crystal	symmetry	theory	remark	formation energy referenced to the C2/m phases of Tl$_5$Cl$_2$Br$_3$ and In$_5$Cl$_2$Br$_3$ [meV atom⁻¹]
TlIn$_4$Cl$_2$Br$_3$	C2/m	HSE06	doubtful: it includes the strain energy of another functional's geometry	-0.724